r2SCAN+rVV10 with HSE06 band edges run on copper aluminum diselenide (101)/copper indium sulfide (101) interface (remark: not checked against measurements) finished: valence-band edge of CuAlSe2 above that of CuInS2 = -0.05 eV, conduction-band edge of CuAlSe2 above that of CuInS2 = 1.07 eV
r2SCAN+rVV10 run on terbium arsenide (100)/InGaAs2(001) [zincblende (100)] stack finished: shortest interatomic distance across the interface = 3.00 Å, interfacial dipole = -0.53 eV
r2SCAN+rVV10 with HSE06 band edges run on interface between titanium aluminide (101) and lanthanum scandate (001) finished: ΦBn = 1.53 eV
r2SCAN+rVV10 with HSE06 band edges run on Pm-3m SrTiO3(100) on F-43m GaSb(100) finished: valence-band edge of SrTiO3 above that of GaSb = -3.43 eV, conduction-band edge of SrTiO3 above that of GaSb = -0.71 eV
HSE06 + spin-orbit coupling run on Al0.0625Ga0.9375As0.5625Sb0.4375/Al0.75Ga0.25As0.6875Sb0.3125 heterostructure on a (001) InP substrate finished: conduction-band edge of Al0.75Ga0.25As0.6875Sb0.3125 above that of Al0.0625Ga0.9375As0.5625Sb0.4375 = 0.383 eV, valence-band edge of Al0.0625Ga0.9375As0.5625Sb0.4375 above that of Al0.75Ga0.25As0.6875Sb0.3125 = 0.367 eV, calculated band gap Eg of Al0.0625Ga0.9375As0.5625Sb0.4375 = 0.764 eV, calculated band gap Eg of Al0.75Ga0.25As0.6875Sb0.3125 = 1.514 eV
r2SCAN+rVV10 with HSE06 band edges run on silver gallium sulfide (101) with a TiAlN2(001) [rock salt (100)] overlayer (remark: this method failed a lab check: a barrier's change between two metals on one substrate) finished: ΦBn = 1.07 eV, ΦBp = 1.20 eV
r2SCAN run on ScCo on top of germanium(111) finished: interfacial energy = -0.02 J m-2
HSE06 + spin-orbit coupling run on In0.625Ga0.375As0.1875P0.8125/In0.875Al0.125As0.0625P0.9375 heterostructure on a (001) InP substrate finished: conduction-band edge of In0.875Al0.125As0.0625P0.9375 above that of In0.625Ga0.375As0.1875P0.8125 = 0.120 eV, valence-band edge of In0.625Ga0.375As0.1875P0.8125 above that of In0.875Al0.125As0.0625P0.9375 = 0.202 eV, calculated band gap Eg of In0.625Ga0.375As0.1875P0.8125 = 1.192 eV, calculated band gap Eg of In0.875Al0.125As0.0625P0.9375 = 1.514 eV
r2SCAN with HSE06 band edges run on film of crystalline Hf3MoC4 on a-HfO2, with 4.5 O/nm² at the interface (remark: a learned potential made the glass; doubtful) finished: ΦBp = 4.091 eV
r2SCAN run on ScGa2 on top of O-terminated diamond(001) finished: interfacial energy = -3.95 J m-2
r2SCAN with HSE06 band edges run on trivanadium silicide on top of InGaAs2(001) (remark: this method failed a lab check: a barrier's change between two contacts on one III–V crystal; this method failed a lab check: a barrier's change between two nitrides or other such compounds on Si or Ge) finished: ΦBn = -0.01 eV, ΦBp = 0.53 eV
r2SCAN run on titanium aluminide on top of gallium antimonide (001) finished: interfacial energy = 0.70 J m-2